Simulation summary

r2SCAN+rVV10 run on LaPuNI2Br [No. 12] finished: electrons per atom (filled shells, Br 4p) = 5.2, band centre from the valence band top (filled shells, Br 4p) = -4.17 eV